Cr3O12Si4 in P1 | r2SCAN+U+rVV10 (remark: the magnetic order is undecided) | net magnetic moment μ 0.1 Bohr magnetons per atom
Hf2CO2 in P-1 | r2SCAN+rVV10 | atomic volume 12 Å^3/atom